GeSi5N8 (Pm), +3% biaxial strain in the (001) plane, other dimensions held by PBEsol -> computed band gap 3.41 eV
K₃Au₃Sb₂ (R3̄m, No. 166), uniaxial ε_[0001] = +1.5%, ε⊥ = 0 by PBE -> computed band gap 1.14 eV
Ge₃Si₃N₈ (C2, No. 5), fixed Zr₃Si₃N₈ cell by HSE06@PBE -> computed band gap 2.60 eV
W₂Ti₂S₃Se₅ (Pm, No. 6) by optB88-vdW -> computed band gap 0.00 eV
PbSnHfNbO₆ (F4̄3m, No. 216) by PBEsol -> computed band gap 0.00 eV
Al₃NP₂ (P3m1, No. 156) by SCAN -> computed band gap 0.56 eV
TiHf₂SiO₈ (Pm, No. 6) by r2SCAN -> computed band gap 2.37 eV
titanium orthosilicate (P2, No. 3), pressurized to 5 GPa by AM05 -> computed band gap 3.71 eV
Ca2Mg2HfScGe4 (Amm2), -1.6% biaxial strain in the (001) plane by PBE -> computed band gap 0.00 eV
Mg₃CdF₈ (Cmmm, No. 65) by WC -> computed band gap 4.87 eV
Hf₃ZrC₄ (P4/mmm, No. 123) by r2SCAN+SOC -> computed band gap 0.00 eV
HfZrV₂S₈ (P2/m, No. 10), non-spin-polarized by PBE+D3(BJ) -> computed band gap 0.00 eV
LaPd₂Ga₃ (P6/mmm, No. 191), under biaxial strain of +2.4% in the (101̄0) plane by LAK -> computed band gap 0.00 eV
WSSe, nanosheet by HSEsol -> computed band gap 2.40 eV
paraelectric lithium niobate, pressurized to 4 GPa by HSE06@PBE -> computed band gap 4.61 eV [experiment: LiNbO3 (R3c) at ambient pressure: band gap 4.19 eV (ultraviolet reflectivity)]
MnSiSb₂ (P3m1, No. 156), under biaxial strain of +1.5% in the (0001) plane by LDA -> computed band gap 0.00 eV